Computed values

compound	symmetry	system	functional	remark	result
Ag2CdGeSeTe3	Cm	-	hybrid DFT (HSE06)	-	calculated electronic band gap 0.58 eV
4H-ZnS	P63mc	at 5 gigapascals	hybrid DFT (HSE06)	doubtful: the cell may not be fully relaxed	ΔV/V -6.109 %
W3Cr	Cmmm	-	DFT (r2SCAN)	-	lowest q = 0 optical phonon frequency ν_opt (minus sign if imaginary) 99.56 cm⁻¹
ScInN2	Pmmn	-	DFT (r2SCAN)	without LO-TO splitting	highest Γ-point phonon frequency 583 cm⁻¹
Mg3Cu2Sn	P4/mmm	-	DFT (r2SCAN)	without LO-TO splitting	highest Γ-point phonon frequency 271 cm⁻¹
Hf2BTe	R-3m	-	PET-OMat-S (machine-learned potential)	-	heat of formation -0.72 eV/atom
LiHfNO	P-6m2	-	DFT (PBEsol)	doubtful: two programs disagree under PBEsol	Tr(κ_L)/3 at 300 K 36.59 W/(m K); phonon thermal conductivity κ_ph in the plane normal to c at 300 K 29.92 W/(m K); isotopically pure lattice thermal conductivity κ_pure at 300 K, averaged over x, y and z 37.01 W/(m K)
ScBiO3	Cc	+3% biaxial strain in the (001) plane, other dimensions held	DFT (r2SCAN)	-	strain energy 14.94 meV/atom; average in-plane stress (tensile positive) 5.426 GPa